We ran r²SCAN shifted to the HSE06 gap on La3BiO4Se3 (#38) and found that its refractive index extrapolated to infinite wavelength is 2.71, its high-frequency dielectric constant ε∞ is 7.37, its 589 nm refractive index is 3.20, its birefringence in the long-wavelength limit is 0.866, its birefringence at a wavelength of 589 nm is 1.736 and its direct optical absorption onset E_onset at 1 μm⁻¹ is 2.39 eV.